At the HSE06 ΔSCF on r2SCAN geometries level, F on O's site next to a vacancy of O in HfSiO4 (space group I41/amd) (charge -1, atom: Hf with 6 O at 2.09 to 2.31 Å and 1 F at 2.21 Å, 2.2 Å from the defect) (remark: such values missed their lab check, which had only other elements; the frozen core may make Hf's shifts 10 to 20% too large) shows a Hf 4f core-level shift relative to the perfect crystal of -1.03 eV.
According to HSE06 ΔSCF on r2SCAN geometries, F on O's site next to Sc on Hf's site in HfZrO4 (space group Pc) (polar orthorhombic phase, Hf and Zr in alternate (001) planes, charge 0, on the O site with 2 Hf at 2.04 to 2.13 Å and 1 Zr at 2.17 Å, atom: Hf with 6 O at 2.02 to 2.23 Å and 1 F at 2.25 Å, 2.3 Å from the defect) (remark: such values missed their lab check, which had only other elements; the frozen core may make Hf's shifts 10 to 20% too large) has a Hf 4f core-level shift relative to the perfect crystal of 0.21 eV.
At the PBEsol ΔSCF on HSE06 geometries level, a Hf atom (bonded to 6 O at 1.86 to 2.57 Å; 2.5 Å from the defect's centre; 2.2 Å into the amorphous HfO2 from the SiO2/HfO2 interface nearest the channel's lower face) at interstitial H (charge +1; 1.2 Å into the amorphous HfO2 from the SiO2/HfO2 interface nearest the channel's lower face) in a stack of film of HfO2 on SiO2-covered Si(110) (remark: atoms' shifts narrowly missed their lab check; one small model of the interface; without the defect, a final state kept from drawing electrons into an empty level; a final state kept from drawing electrons into an empty level; the frozen core made Hf's shifts 21% too large in test molecules) shows a Hf 4f core-level shift relative to the same atom in the defect-free structure of 0.40 eV, a Hf 4f binding-energy shift excluding final-state screening, vs. the same atom with no defect of 0.42 eV and a Hf 4f chemical shift due to final-state effects, relative to the same atom in the defect-free system of -0.02 eV.